DFT results

| formula | space group | case | method | remark | result |
|---|---|---|---|---|---|
| Cr | Im-3m | Pt substituting for Cr, 1 in 32 | r2SCAN | doubtful | electron spin polarization in an energy window around E$_{F}$ 45.72 %; total spin magnetic moment of the cell 4.355 μ_B; max. atomic spin moment m$_{s}$ 2.725 μ_B |
| Y6RuGa2 | P31m | neutral Ru-on-Y antisite (12-fold site), 27-atom cell | HSE06 | doubtful: the average over energy may be far from the value at the Fermi level itself, and can even change the other way | DOS within ~0.4 eV of E$_{F}$ 0.606 states/eV per atom |
| Sb$_{4}$STe$_{5}$ | - | neutral antimony antisite on the tellurium site ($\mathrm{Sb_{Te}}$) (site 2 of 3) in a sheet, 40-atom cell, chemical potentials of the pure elements | PBEsol | - | defect formation energy 0.84 eV |
| LaScRhSi2 | I-4m2 | neutral Rh-on-Sc antisite, 25-atom cell, from the pure elements | PBEsol | - | defect formation energy -0.45 eV |
| hexagonal Pd$_{6}$InSb | P$\bar{6}$m2 | - | PBEsol+DMFT | - | maximum dynamically screened moment of a d shell in the paramagnetic state 0.014 μ_B; maximum short-time (τ = 0) d-shell moment 0.679 μ_B |
| rhombohedral Ag$_{2}$B$_{2}$MnO$_{6}$ | R$\bar{3}$ | - | mBJ | - | max. atomic spin moment m$_{s}$ 2.544 μ_B |
| tetragonal Nb$_{6}$WPt | I4/mmm | neutral missing niobium atom ($\mathrm{v_{Nb}}$) (14-fold site), 32-atom cell, chemical potentials of the pure elements | HSE06 | doubtful: it includes the strain energy of another functional's geometry | defect formation energy 3.72 eV |
| In$_{2}$S$_{2}$Se | - | free-standing 2D crystal | r2SCAN | - | ionization energy 6.88 eV |
| orthorhombic Sc$_{5}$Si$_{2}$Bi | Fmmm | zinc-on-silicon substitution ($\mathrm{Zn_{Si}}$), 1 of 8 replaced | HISS | - | DOS within ~0.4 eV of E$_{F}$ 0.705 states/eV per atom |
| trigonal Pu$_{2}$O$_{2}$S | P$\bar{3}$m1 | neutral missing plutonium atom ($\mathrm{v_{Pu}}$), 30 atoms per supercell | PBEsol | - | total spin magnetic moment of the cell 52 μ_B; max. atomic spin moment m$_{s}$ 4.147 μ_B |
| trigonal VHf$_{3}$TaS$_{10}$ | P3m1 | neutral interstitial hafnium ($\mathrm{Hf_{i}}$), 45 atoms per supercell | rVV10 | - | DOS within ~0.4 eV of E$_{F}$ 0.457 states/eV per atom; electron spin polarization in an energy window around E$_{F}$ 33.19 %; max. atomic spin moment m$_{s}$ 1.195 μ_B |
| ScPd7As2 | I4/mmm | neutral Pd vacancy (10-fold site), 30-atom cell | r2SCAN | - | average displacement of first-nearest-neighbor atoms away from the defect site -0.025 Å; maximum host-atom displacement 0.081 Å |
| cubic Ta$_{4}$GaTe$_{4}$Se$_{4}$ | F$\bar{4}$3m | germanium-on-gallium substitution ($\mathrm{Ge_{Ga}}$), 1 of 4 replaced | BEEF-vdW | - | DOS within ~0.4 eV of E$_{F}$ 0.612 states/eV per atom |
| tetragonal TiNb$_{2}$Ge$_{2}$(100) surface | P4/mbm | thickness t = 6.7 Å | PBEsol | - | work function φ 4.14 eV |
| PbMn$_{2}$Br$_{6}$ | - | chlorine-on-bromine substitution ($\mathrm{Cl_{Br}}$) (next to 3 Mn) in a sheet, 1 of 18 replaced | HSE06 | - | calculated maximum bandgap in the neighbourhood of the Fermi energy 4.386 eV; calculated ε(lowest unoccupied) − ε(highest occupied) 4.386 eV; total spin magnetic moment of the cell 30 μ_B; max. atomic spin moment m$_{s}$ 4.581 μ_B |
| orthorhombic Sr$_{3}$AsBi(100) surface | Pmmn | thickness t = 9.6 Å | LDA | - | ionization energy 4.08 eV |